Computed values

rev-vdW-DF2 predicts that CpH adsorbed on W(110) (remark: this method missed its lab check) has an adsorption energy (negative if bound) of -2.60 eV and a formation energy (against CH4(g) and H2(g)) of 3.40 eV.
GGA-PBEsol gives the band of the rock of SiH3 bonded to Si (the lower in wavenumber of 2 such; one mode per cell) at the reacting site after the step Si2H6(g) → Si2H5* + H* (at the two atoms of one dimer (bare Si and bare C)) on clean 2×1-reconstructed Si(001) surface (2.4 nm² cell) (remark: the product may have lower forms) a harmonic wavenumber of 455 cm-1.
r2SCAN+rVV10 gives the reaction CH3* + H* → CH4(g) (recombinative desorption) at two bonded surface atoms (Ga-CH3 and As-H) on otherwise clean GaAs(111)A-2×2 (1.66 nm² cell) (remark: this method missed its lab check on barriers; a higher saddle may lie on the way) an activation barrier of 1.50 eV and a reverse barrier (from the adsorbed products) of 2.06 eV.
r2SCAN+rVV10 + harmonic transition-state theory on rescaled r2SCAN geometries and vibrations gives H_i diffusion in TaB2 in P6/mmm (no tunneling, in the fastest direction, within the (001) plane, under 1 bar of H2, as if the solution stayed dilute and no compound formed) (remark: not checked against measurements; the real crystal is probably full of vacancies, unlike this ideal one) a log10 of the permeability in atoms/(m s) (100 °C) of -23.1, a log10 of the permeability in atoms/(m s) (400 °C) of -4.4 and a log10 of the permeability in atoms/(m s) (800 °C) of 4.3.
r2SCAN+rVV10 predicts that Cr adatom on a free-standing 1T-TiS2 monolayer containing a single top-layer S vacancy (where it lands from above) has a Bader charge of Cr of 0.88 e, a Hirshfeld moment of Cr of 4.21 μB, a net spin moment of 2 μB, a shortest Cr-S distance of 2.29 Å and a shortest Cr-Ti distance of 3.15 Å.
HSE06 (partly with r2SCAN force constants) + T-matrix gives the point defect Sb_B in BN in F-43m (neutral) (remark: not checked against measurements; from a small supercell, whose images affect the defect strongly) a resonant phonon-scattering frequency of 5.5 THz.
LDA on PBEsol geometries gives antisite mixing between the sublattices of RhAl in Pm-3m (long-range order parameter 0.91, where 1 is ordered and 0 random) a density of states at the Fermi level of 0.35 states/(eV atom) and an energy above the perfect crystal of 0.120 eV/atom.
B2GP-PLYP-D3(BJ)//ωB97X-D3(BJ) predicts that the gas-phase dissociative ionization e⁻ + AlMe(OH) → Al(OH)⁺ + CH3 + 2 e⁻ (remark: not checked against measurements) has a thermochemical threshold energy at 0 K of 10.25 eV.
B2GP-PLYP-D3(BJ)//ωB97X-D3(BJ) gives gaseous IrCl3(NH2) (name: amidotrichloroiridium) (remark: not checked against measurements; a ground state's spin is unsure) an anion vertical detachment energy of 4.02 eV.
PBEsol ΔSCF on r2SCAN+rVV10 geometries predicts that a Zr atom (in C7H13N2Zr; bonded to 2 N and 5 C, and to N of the surface) of the adsorbed product of the step N-Zr(C5H5)(NMe2)2* + NH3 → N-Zr(C5H5)(NH2)(NMe2)* + HNMe2 (earlier: ZrCp(NMe2)3 binds at N-H and loses NMe2 as HNMe2) on (0001) surface of β-Si3N4 with NH2 and NH coverages of 6.0 and 6.0 nm⁻² (coverage 0.67 per nm²) (remark: not checked against measurements; the product may have lower forms; less sure for a transition metal in a compound) has a core-level Zr 3d5/2 binding-energy shift (relative to Zr bonded to 3 N and 5 C in gaseous ZrCp(NMe2)3) of -0.88 eV.
DD-RSH-CAM gives Nb on In's site in bixbyite In2O3 in Ia-3 (on the 24d site with 6 O neighbours at a mean 2.19 Å) a distance from the Nb atom to its nearest neighbour, O (charge +2) of 1.93 Å and a displacement of the Nb atom from the lattice site (charge +2) of 0.02 Å.
r²SCAN gives O interstitial at the asymmetric Σ33 (-2 -13 5)/(-3 -3 2) grain boundary in bcc Mo (misorientation angle 33.6°) (site ranked 86 of 90 from the most stable by a learned potential, 0.72 solute atoms per nm²) a shortest O-Mo distance of 1.94 Å, a Bader charge of the O solute of -1.27 e and a Voronoi volume of the O solute of 10.1 Å³.
HSE predicts that interstitial O in amorphous InGaZnO4 (cooled at 270 K/ps) (at a site where it rests at charge 0 as a peroxide ion, with O bonded to Ga at 1.84 Å, Zn at 2.01 Å, and O bonded to In at 2.13 Å) (remark: a learned potential made the glass; not checked against measurements, and a related check on crystals missed; a single hole may be bound too weakly; one site in one model; a lower form of another sort isn't counted) has a transition level below conduction band (0/-1) of 0.71 eV, a transition level below conduction band (-1/-2) of 1.28 eV, a transition level above valence band (0/-1) of 1.62 eV and a transition level above valence band (-1/-2) of 1.04 eV.
DLPNO-CCSD(T)/CBS//B3LYP-D4 plus ωB97M-V/SMD solvation predicts that the aqueous oxidation of the Si-H bond of Si(SiH3)2F-H (a cluster model of silicon) by H2O2 with HF (3 further explicit waters, etchant at 1 mol/L, its parts already together, one-step oxidation) (remark: this method missed its lab check) has a Gibbs energy of the reactant complex relative to the separated reactants (25 °C) of 27.5 kJ/mol, a Gibbs energy of the transition state relative to the separated reactants (Si-O forms, H-O forms, Si-H breaks, O-O breaks and 4 H transfers, 25 °C) of 107.0 kJ/mol and a Gibbs energy of the product complex relative to the separated reactants (25 °C) of -432.3 kJ/mol.
r2SCAN+SOC + a Boltzmann size-effect model gives NiAs-type RhTe (averaged over orientations, single crystal with fully diffuse surfaces) (remark: not checked against measurements; its bulk resistivity comes from a calculation that missed its lab check) a square-wire resistivity at 295 K (5 nm wide) of 50.9 μΩ cm, a square-wire resistivity at 295 K (10 nm wide) of 39.0 μΩ cm, a square-wire resistivity at 295 K (20 nm wide) of 33.3 μΩ cm and a square-wire resistivity at 295 K (50 nm wide) of 30.1 μΩ cm.
harmonic transition-state theory on RPBE//rev-vdW-DF2 predicts that Al(CH3)Cl* dissociation to Al(CH3)* + Cl* at the (0001) surface of ruthenium has a log10 of the forward rate constant in s⁻¹ (200 °C) of 11.9, a log10 of the forward rate constant in s⁻¹ (300 °C) of 12.0, a log10 of the forward rate constant in s⁻¹ (400 °C) of 12.0 and a log10 of the backward rate constant in s⁻¹ (300 °C, per site at unit coverages) of 9.4.